DFT results

crystal; space group; functional; result
monoclinic C₁₃H₉ClOS; P2₁; r2SCAN+rVV10 shifted to the HSE06 gap; "onset of direct absorption at 1 per μm 3.25 eV; calculated onset above band gap 0.37 eV; onset of direct absorption at 10 per μm 3.25 eV; direct absorption at 589 nm 0.00 per μm; efficiency of an ideal solar cell 0.5 μm thick by direct absorption 2.2 %"
orthorhombic Cs₂CoS₂; Ibam; r2SCAN+rVV10; distance to the next valence band of its spin 0.00 eV